Task: estimate the PBEsol + transition-state theory with r²SCAN vibrations result for a lanthanum interstitial (La(i)) in LaAl2 (Fd-3m, No. 227) (remark: the same calculation in r2SCAN missed its lab check on diffusion in compounds; its lowest form is La on Al's site plus Al interstitial; a lower path may exist).
Answer: log₁₀ of the defect's own diffusivity (cm²/s, not multiplied by defect concentration) at 300 °C -13.8

Task: estimate the PBEsol + transition-state theory with r²SCAN vibrations result for the Si atom adsorbed on Si–Zr-terminated C49-ZrSi2(001) (ideal cut) (remark: the same calculation in r2SCAN missed its lab check on pure metals' adatoms; this ideal face wouldn't be stable in equilibrium).
Answer: log10 of the defect diffusion coefficient along [100] in cm²/s at 300 °C -5.0

Q: What does PBEsol + transition-state theory with r²SCAN vibrations give for the Ta adatom on the Si-terminated C40 TaSi2(10-10) surface (top atoms shifted to the lowest form found in the cut's own cell) (remark: the same calculation in r2SCAN missed its lab check on pure metals' adatoms; its lowest form is Ta on Si's site plus Si adatom; a lower path may exist; may not be converged with the cell's size; this form of the face wouldn't be stable in equilibrium)?
A: The log10 of the defect diffusion coefficient along [010] in cm²/s at 300 °C is -15.3, the log₁₀ δD (surface mass transport, cm³/s, 100 °C, along [010], stoichiometric) is -51.6, the log₁₀ δD (surface mass transport, cm³/s, 300 °C, along [010], stoichiometric) is -36.6 and the log₁₀ δD (surface mass transport, cm³/s, 400 °C, along [010], stoichiometric) is -32.4.

Task: estimate the r²SCAN + transition-state theory with r²SCAN vibrations result for Ca_Si–V_Si defect complex in CaSi2 (R-3m, No. 166) (remark: this method missed its lab check on diffusion in compounds; a lower path may exist).
Answer: base-10 logarithm of the point-defect diffusivity (cm²/s) at 300 °C for migration within the basal plane -24.6